Crystal; Space group; Theory; Heat of formation [eV atom⁻¹]
Ni5Zn2Sb; Cmmm; r²SCAN; -0.12
cubic CaLuIr4; F-43m, no. 216; r²SCAN; -0.70
monoclinic Ni2PtSn4; C2/m, no. 12; r2SCAN+rVV10; -0.34
trigonal GeAs4Te7; P-3m1, no. 164; optB86b-vdW; -0.02
monoclinic Mg2Sn2AsP3; C2, no. 5; HSE; -0.39
Sc5Te2; Cmcm; r²SCAN; -0.75
BaY2O4; Pnma; r²SCAN; -3.59
hexagonal Hf6NiAl2; P-62m, no. 189; r²SCAN; -0.37
monoclinic ordered Ta0.5Nb0.5O2; C2/m, no. 12; r²SCAN; -2.87
BiPd2Te3; P-3m1; r2SCAN+rVV10; -0.33
CaLaSn2; Pmmn; r²SCAN; -0.83
Ti4BN3; Pm-3m; r²SCAN; -1.63